DFT results

Formula, Symmetry, System, Theory, Remark, Result
wurtzite GaN with La on 33.3% of the cation sites, -, "(0001) film at +2% biaxial strain, one quasi-random Ga32La16N48 cell", r²SCAN+rVV10, -, mean Born effective charge of Ga (perpendicular to c) 2.75 e; mean Born effective charge of Ga (along c) 2.79 e; mean Born effective charge of La (perpendicular to c) 3.87 e; mean Born effective charge of La (along c) 4.02 e; mean Born effective charge of N (perpendicular to c) -3.12 e; mean Born effective charge of N (along c) -3.20 e
Ir self-diffusion along the coincidence interface of Ir(111) with Si-terminated 3C-SiC(111), -, "4:3 heterointerface supercell, azimuthal angle 30°, misfit strain of 1.9% and 1.9% accommodated in SiC", r2SCAN, this method missed its lab check; an idealized interface, migration barrier of the Ir vacancy (along [-101]) 2.51 eV; migration barrier of the Ir vacancy (along [1-21]) 2.51 eV; migration barrier of the Ir self-interstitial (along [-101]) 1.31 eV; migration barrier of the Ir self-interstitial (along [1-21]) 1.31 eV
gaseous NbO(OH)2, -, name: dihydroxooxoniobium, binary-encounter-Bethe (BEB) theory on Hartree-Fock orbitals with an ωB97M-V threshold, not checked against measurements; Hartree-Fock's electronic state may differ from DFT's, total electron-impact ionization cross section at 8 eV 0.00110 Å²; total electron-impact ionization cross section at 10 eV 0.201 Å²; total electron-impact ionization cross section at 12 eV 0.390 Å²; total electron-impact ionization cross section at 15 eV 0.961 Å²; total electron-impact ionization cross section at 20 eV 2.70 Å²; total electron-impact ionization cross section at 30 eV 5.39 Å²
Al on W's site in a stack of monoclinic HfO2(010) between W(110) electrodes, -, "topmost electrode plane facing the oxide at interface 1, 2 O + 8 W ligands, N_s = 9.4×10¹³ cm⁻²", r2SCAN, one site in one model; includes another atom's leaving its site, "length of the Al atom's shortest bond, to O 1.97 Å; Bader charge of the Al atom 1.56 e"
rhodium (Rh), Fm-3m, "[011] step on the (100) surface, unreconstructed, monatomic step, from vicinal (11 -1 1), terrace width 14.7 Å", LDA on rescaled PBEsol geometries, such dipoles came out smaller than the few measured ones, step dipole moment per period (positive if it lowers the work function) 0.105 D
gaseous Si2H5⁻, -, "singlet, anion of: disilanyl radical", ωB97X-D3(BJ), -, Hirshfeld charge on the central Si atom -0.37 e; Hirshfeld charge on each lone H on the central Si -0.14 e; Hirshfeld charge on the silyl ligand -0.34 e
the reaction SiH3Cl* → SiH2Cl* + H* on Si-terminated IrSi(011) (axes b < a < c), -, -, harmonic transition-state theory on rev-vdW-DF2, this method missed its lab check on barriers, "log10 of the forward rate constant in s⁻¹ (200 °C) 11.9; log10 of the forward rate constant in s⁻¹ (300 °C) 11.8; log10 of the forward rate constant in s⁻¹ (400 °C) 11.8; log10 of the backward rate constant in s⁻¹ (300 °C, per site at unit coverages) -1.1; log10 of the reaction probability per collision from the gas (300 °C) -0.3"
Σ3 (112)[1-10] symmetric tilt CSL boundary in CsCl-type NiAl with Ni substituted by Co, -, 1 solute atom per 0.80 nm², PBEsol, not checked against measurements, segregation energy from a substitutional site in bulk NiAl (negative if bound) (most stable site) -0.02 eV
silicon (Si), Fd-3m, pure shear stress on the (110) plane in the [1-10] direction, PBEsol, -, true shear stress (at 21% shear strain) 7.02 GPa; true shear stress (at 24.5% shear strain) 7.36 GPa; true shear stress (at 28% shear strain) 7.44 GPa; true shear stress (at 31.5% shear strain) 7.45 GPa; true shear stress (at 35% shear strain) 7.23 GPa
"free-standing HfO2 slab (parent phase: polar orthorhombic Pca21, orientation: (001), cation layers: 6)", -, "polar axis along c, 1×2 supercell (52 Å²) with 2 OH⁻ adsorbed on the positive surface and 2 H⁺ on the negative, 1 Ce substituting for Hf in the positive surface's outermost cation layer", PBEsol on r²SCAN+rVV10 geometries, the same calculation in r2SCAN+rVV10 missed its lab check; includes a lasting rearrangement of the host with the dopants in the middle, segregation energy from the film's middle (negative if favorable) -0.751 eV per Ce
gas-phase ligand exchange Ru(dmpd)2 + Al(CH3)3 → Ru(dmpd)(CH3) + Al(dmpd)(CH3)2, -, "dmpd: 2,4-dimethylpentadienyl", transition-state theory with Eckart tunneling on ωB97M-V//ωB97X-D3(BJ), "not checked against measurements; in ωB97M-V at 300 °C it's limited by the products' separation, so only an upper bound", "log10 of the rate constant in cm³ molecule⁻¹ s⁻¹ (100 °C, high-pressure limit) -37.0; log10 of the rate constant in cm³ molecule⁻¹ s⁻¹ (200 °C, high-pressure limit) -30.6; log10 of the rate constant in cm³ molecule⁻¹ s⁻¹ (300 °C, high-pressure limit) -26.4; log10 of the rate constant in cm³ molecule⁻¹ s⁻¹ (400 °C, high-pressure limit) -23.4"
acidic hydrolysis of the SiC or SiCO cluster model SiF3-CH(SiH3)2 at its Si–C bond by H3O⁺ in the aqueous phase, -, "1 M etchant, 3 more waters treated explicitly, associative channel", LC-ωPBE-D3(BJ)/SMD//B3LYP-D4, "this method missed its lab check; probably too high, as the hydronium must stay beside the bond", "Gibbs energy of the reactant complex relative to the separated reactants (25 °C) 35.2 kJ/mol; Gibbs energy of the first transition state relative to the separated reactants (Si-O forms and 2 H transfers, 25 °C) 81.2 kJ/mol; Gibbs energy of the intermediate relative to the separated reactants (adduct, 25 °C) 72.2 kJ/mol; Gibbs energy of the second transition state relative to the separated reactants (Si-O forms, Si-C breaks and H transfer, 25 °C) 186.1 kJ/mol; Gibbs energy of the product complex relative to the separated reactants (25 °C) -16.1 kJ/mol"
amorphous In-Zn oxide (In:Zn = 1:5), -, "O atom (bonded to 4 Zn at 1.91 to 2.06 Å), defect-free, quenched sample 2", HSE06 on r²SCAN geometries, such values missed their lab check; a learned potential made the glass, quadrupole coupling C_Q of ¹⁷O -2.05 MHz
isolated system of one neutral chromium atom and one neutral barium atom, -, lowest-energy electronic solution found, scalar-relativistic r²SCAN, -, highest occupied orbital energy (1.3 Å apart) -3.86 eV; highest occupied orbital energy (1.4 Å apart) -3.49 eV; highest occupied orbital energy (1.5 Å apart) -3.23 eV; highest occupied orbital energy (1.6 Å apart) -3.05 eV; highest occupied orbital energy (1.8 Å apart) -2.75 eV; highest occupied orbital energy (2 Å apart) -3.02 eV
reaction [Au(H2O)4]³⁺ + C6H4N3⁻ ⇌ [Au(C6H5N3)(OH)(H2O)2]²⁺ + H2O in aqueous solution, -, "ligand, in any protonation state: benzotriazole", ωB97M-V/SMD//B3LYP-D4 with 12 explicit outer waters plus a DLPNO-CCSD(T) correction found without them, the same calculation in ωB97M-V/SMD missed its lab check; the method's mean absolute error on like measurements is 2.3 log units, log10 of the binding constant at 25 °C 22.3
reaction Ru(tmm)(CO)* → Ru(CO)* + tmm* on Al-terminated RuAl(100), -, tmm: trimethylenemethane, r²SCAN+rVV10//rev-vdW-DF2, this method puts whole depositions too far uphill, reaction energy (each species adsorbed separately) 0.49 eV
gaseous AuMe3(PMe3)⁺, -, "doublet, cation of: trimethyl(trimethylphosphine)gold", ωB97X-D3(BJ), -, largest C-Au-P angle 178 degrees
O interstitial in low-density amorphous InGaZnO4 (5.24 g/cm³), -, "at a site where it rests at charge 0 as a peroxide ion, with O bonded to Ga at 1.91 Å, Ga at 1.95 Å, and O bonded to In at 2.17 Å", r2SCAN, "a learned potential made the glass; not checked against measurements, and a related check on crystals missed; a single hole may be bound too weakly; one site in one model; a lower form of another sort isn't counted", transition level below conduction band (0/-1) 0.55 eV; transition level below conduction band (-1/-2) 1.13 eV; transition level above valence band (0/-1) 0.91 eV; transition level above valence band (-1/-2) 0.33 eV
reaction Ir(CH2CHCHCH2)Cp(g) + 9 HCOOH(g) → Ir(s) + 18 CO(g) + 29/2 H2(g), -, -, r²SCAN+rVV10//rev-vdW-DF2, "this method missed its lab check, putting depositions too far uphill", electronic reaction energy 22.34 eV; reaction free energy with each gas at 1 bar (200 °C) 3.69 eV; reaction free energy with each gas at 1 bar (300 °C) 0.59 eV; reaction free energy with each gas at 1 bar (400 °C) -2.54 eV
amorphous HfO2 surface with an OH density of 6.7 nm⁻², -, "reaction O-[C4H12NSi]* + Hf(MeCp)2Me2 → O-Hf(MeCp)2Me* + [C4H12NSi]Me (Hf(MeCp)2Me2 = dimethylbis(methylcyclopentadienyl)hafnium) at a full inhibitor layer of bis(dimethylamino)dimethylsilane (bound by SiMe2(NMe2)2 + H* → SiC4H12N* + C2H7N; 1.7 per nm²), less one molecule per cell,, in-plane cell area 1.19 nm²", r²SCAN+rVV10, not checked against measurements; one patch of a glass that a learned potential made; other bonds change too, reaction energy (from the separated reactants to the adsorbed products) -1.46 eV; reaction energy (from the separated reactants to the separated products) -0.22 eV
gaseous IrCp(C2Me2)(CO)⁻, -, "doublet, rearranged, anion of: (2-butyne)(carbonyl)(cyclopentadienyl)iridium", ωB97X-D3(BJ), -, Hirshfeld charge on the Ir atom 0.07 e; Hirshfeld spin population on the Ir atom 0.58
zinc-blende silicon carbide, -, "C-site vacancy (V_C), ground-state configuration in each charge state", DD-r²SCAN, not checked against measurements, transition level above valence band (+1/0) 2.02 eV; pressure coefficient of the transition level's height above the valence band (+1/0) -5 meV/GPa; pressure coefficient of the transition level's depth below the conduction band (+1/0) 3 meV/GPa
DMA on clean Co(0001), -, "adsorbed without dissociation, 1.19/nm²", r²SCAN+rVV10, -, net Bader charge on the adsorbate 0.06 e; work function change on adsorption -1.25 eV; magnitude of the adsorbate's Hirshfeld spin moment 0.06 μB
isolated system of one neutral arsenic atom and one neutral krypton atom, -, "lowest electronic state found, interaction energy divided by the bare nuclear Coulomb repulsion", scalar-relativistic r²SCAN, not checked against measurements, screening function (0.3 Å apart) 0.135; screening function (0.35 Å apart) 0.106; screening function (0.4 Å apart) 0.0846; screening function (0.45 Å apart) 0.0678; screening function (0.5 Å apart) 0.0553; screening function (0.6 Å apart) 0.0378
the reaction TaH3(Cp)* → TaH2(Cp)* + H* on N-terminated ε-TaN(10-11), -, -, harmonic transition-state theory on rev-vdW-DF2, this method missed its lab check on barriers, "log10 of the forward rate constant in s⁻¹ (200 °C) 7.9; log10 of the forward rate constant in s⁻¹ (300 °C) 8.9; log10 of the forward rate constant in s⁻¹ (400 °C) 9.6; log10 of the backward rate constant in s⁻¹ (300 °C, per site at unit coverages) 4.4"
gas-phase reaction TeMe2 + NH3 → TeMe(NH2) + CH4, -, -, transition-state theory on CCSD(T)//PBE0-D3(BJ), not checked against measurements; the barrier from the reactants' complex may be much higher, log10 of the rate per molecule in s⁻¹ under 100 Pa of the co-reactant (200 °C) -28.8; log10 of the rate per molecule in s⁻¹ under 100 Pa of the co-reactant (300 °C) -23.3; log10 of the rate per molecule in s⁻¹ under 100 Pa of the co-reactant (400 °C) -19.4
amorphous indium gallium oxide (1:1 In:Ga) with one O replaced by F, -, "In–O bond distances of 2.05, 2.06 and 2.09 Å at this oxygen site before the defect is introduced", HSE06, "a learned potential made the glass; not checked against measurements; one site in one model; the ion has left its site, so it's more like an interstitial near a neutral vacancy", transition level below conduction band (+1/-1) -0.57 eV
Ta_6 cluster on TiN(111) with O at 100% of the next-layer N sites, -, unreacted on the surface, r²SCAN+rVV10, "this method missed its lab check; a larger cell may hold a lower, longer shape; rests on an intact structure that is metastable against reacting with the surface; an idealized termination", energy of the heaped or upright form less the flat-lying form -1.73 eV
diamond (carbon), -, "Cl interstitial (Cl_i), q = +1, defect density 1×10²⁰ cm⁻³, without phonon-carrier scattering", HSE06 (partly with r²SCAN force constants) + T-matrix and Boltzmann transport, "the same calculation in r2SCAN missed its lab check on dopants that give free carriers; from a small supercell, whose images affect the defect strongly", "lattice thermal conductivity at 300 K (with only the defect's force-constant change, as if it had no mass) 729 W/(m K)"
gaseous Re(NH2), -, name: amidorhenium, ωB97M-V//ωB97X-D3(BJ), a structure keeps a stray imaginary mode, change in the anion's energy on relaxing from the neutral's geometry -0.18 eV
alpha-quartz silica, P3221, "H interstitial neighboring substitutional P on the Si site (H_i–P_Si), -1 charge state, S = 1/2, symmetry close to C1", HSE06, this charge is never the stable one, net spin on all the H atoms 0.13 electrons; net spin on all the O atoms 0.34 electrons; net spin on all the P atoms 0.51 electrons; net spin on all the Si atoms 0.02 electrons
dissociative electron attachment to gas-phase Mg(CF3)2 forming CF3⁻ and Mg(CF3), -, -, B2GP-PLYP-D3(BJ)//ωB97X-D3(BJ), not checked against measurements, thermochemical threshold energy at 0 K 1.02 eV